DFT results

LAK + Landauer transport predicts that Mg at the Σ11 (332)[1-10] symmetric tilt grain boundary in bcc Mo (substituting for Mo, 4.3 solute atoms per nm²) (remark: the same calculation in r2SCAN missed its lab check on pure metals' clean boundaries; the solute changed the boundary's structure; may not be converged) has a change in specific resistance relative to the clean grain boundary of -0.014 fΩ m², an area-specific resistance of 0.943 fΩ m², an average electron reflection coefficient of 52.2 % and an areal Landauer conductance of 0.5531 ×10¹⁵ S/m².

LAK + Landauer transport gives H at a (11-21)[1-100] STGB in hcp Ru (interstitial segregant, 2.39 atoms/nm² of boundary) (remark: the same calculation in r2SCAN missed its lab check on pure metals' clean boundaries; the solute hardly binds there; the solute's site lies off the boundary plane) a change in specific resistance relative to the clean grain boundary of 0.026 fΩ m², an area-specific resistance of 0.424 fΩ m², an average electron reflection coefficient of 40.0 % and an areal Landauer conductance of 0.9433 ×10¹⁵ S/m².

PBEsol + Landauer transport predicts that B segregated at the fcc Ir Σ5 (210)[001] symmetric tilt GB (interstitial segregant, 6.05 atoms/nm² of boundary) (remark: the same calculation in r2SCAN missed its lab check on pure metals' clean boundaries; the solute changed the boundary's structure; may not be converged) has a change in specific resistance relative to the clean grain boundary of 0.471 fΩ m², an area-specific resistance of 0.918 fΩ m², an average electron reflection coefficient of 65.5 % and an areal Landauer conductance of 0.7129 ×10¹⁵ S/m².

LAK + Landauer transport predicts that W at the Σ9 (221)[1-10] symmetric tilt boundary in face-centred cubic Cu (sitting substitutionally on Cu positions, solute excess counted as 1.3 solute atoms per nm²) (remark: the same calculation in r2SCAN missed its lab check on pure metals' clean boundaries; may not be converged) has a change in specific resistance relative to the clean grain boundary of 0.368 fΩ m², an area-specific resistance of 0.622 fΩ m², an average electron reflection coefficient of 41.4 % and an areal Landauer conductance of 0.6660 ×10¹⁵ S/m².

PBEsol + Landauer transport predicts that Mo segregated at the fcc Rh Σ5 (310)[001] symmetric tilt GB (sitting substitutionally on Rh positions, solute excess counted as 1.09 solute atoms per nm²) (remark: the same calculation in r2SCAN missed its lab check on pure metals' clean boundaries; may not be converged) has a change in specific resistance relative to the clean grain boundary of 0.027 fΩ m², an area-specific resistance of 0.570 fΩ m², an average electron reflection coefficient of 57.3 % and an areal Landauer conductance of 1.005 ×10¹⁵ S/m².

LAK + Landauer transport predicts that Al substituting for Ni at the asymmetric 52.2° grain boundary (3 -4 0)/(2 -11 10) (Σ75) in CsCl-type NiAl (lowest arrangement found, 1.63 antisite atoms per nm²) (remark: the same calculation in r2SCAN missed its lab check on pure metals' clean boundaries; includes any change in the boundary's own structure; a lower structure may exist; may not be converged) has a change in specific resistance relative to the clean grain boundary of -0.010 fΩ m².

r²SCAN + Landauer transport gives substitutional Mg on Al sites at the Σ3 (112)[1-10] STGB in CsCl-structured RuAl (GB solute coverage = 1.15 atoms nm⁻²) (remark: this method missed its lab check on pure metals' clean boundaries; may not be converged) a change in specific resistance relative to the clean grain boundary of 0.022 fΩ m², an area-specific resistance of 0.677 fΩ m², an average electron reflection coefficient of 48.0 % and an areal Landauer conductance of 0.7086 ×10¹⁵ S/m².